Simulation summary

We ran DFT (LDA) on a Pt substitutional on Ir ($\mathrm{Pt_{Ir}}$) (next to 6 Hf, 4 Ir and 2 Mg) in MgHf$_{5}$Ir$_{6}$ [C2/m] (1 out of 12) and found that its density of states within about 0.4 eV of the Fermi level is 0.625 states/eV per atom.